{"formula": "NbNi₂Zn₃", "sg": "P4/mmm, No. 123", "case": "Ni-site Pt, 1 out of 8", "xc": "DFT-r2SCAN", "DOS near EF (about ±0.4 eV) [states/eV per atom]": 0.498}
{"formula": "SrRhPF", "sg": "P4/nmm", "xc": "r2SCAN+SOC", "DOS near EF (about ±0.4 eV) [states/eV per atom]": 0.425}
{"formula": "Nb2O2F3", "sg": "C2/c", "xc": "SOGGA", "DOS near EF (about ±0.4 eV) [states/eV per atom]": 0.399}
{"formula": "Ba6PtSb2", "sg": "P31m", "xc": "DFT-PBEsol", "DOS near EF (about ±0.4 eV) [states/eV per atom]": 0.943}